Simulation summary

| Crystal | Space group | Case | Method | Remark | Result |
|---|---|---|---|---|---|
| cuprite cuprous oxide | - | Ag incorporated on the Cu sublattice | r²SCAN | - | QTAIM charge of the Ag atom with the defect in the 0 charge state 0.42 e |
| InAl7N8 | Cm | Ag on Al's site, an ordered alloy, on the 2a site with 4 N neighbours at a mean 1.91 Å | r²SCAN | this charge state isn't settled | QTAIM charge of the Ag atom with the defect in the +1 charge state 0.73 e; QTAIM charge of the Ag atom with the defect in the 0 charge state 0.65 e |
| Ag on Pt's site in free-standing monolayer 1T-PtSe2 | - | - | HSE06 | such sites, shapes and spins missed their lab check | Ag Bader charge, charge state -1 0.40 e; total magnetic moment (spin only) in charge state -2 1 μB; shortest Ag–Se interatomic distance at charge -2 2.61 Å; Ag Bader charge, charge state -2 0.40 e |
| zinc-blende GeSi | F-43m | Ag on Si's site | r²SCAN | this charge state isn't settled | QTAIM charge of the Ag atom with the defect in the +1 charge state -0.18 e |
| A-lanthanum oxide | - | Ag incorporated on the La sublattice | r²SCAN | this charge state isn't settled | QTAIM charge of the Ag atom with the defect in the +3 charge state 1.14 e |
| Si2ON2 | Cmc21 | interstitial Ag | r²SCAN | this charge state isn't settled | QTAIM charge of the Ag atom with the defect in the -2 charge state -0.15 e; QTAIM charge of the Ag atom with the defect in the -3 charge state -0.36 e |
| hexagonal cadmium sulfide | - | Ag incorporated on the Cd sublattice | r2SCAN+rVV10 | - | QTAIM charge of the Ag atom with the defect in the -1 charge state 0.41 e |
| AgCl(100) | - | top Ag atom (originally bonded to 4 Cl) carrying 1 SMe2, 1.81 nm² cell | r2SCAN+rVV10 | the whole slab distorted, so it may not be the real surface | Bader charge of the Ag atom 0.53 e; combined Bader charge of the ligands 0.18 e; outward movement of the Ag atom 0.19 Å; shortest surface bond of the Ag atom 2.54 Å; number of bonds anchoring the silver atom to the surface that remain 1 |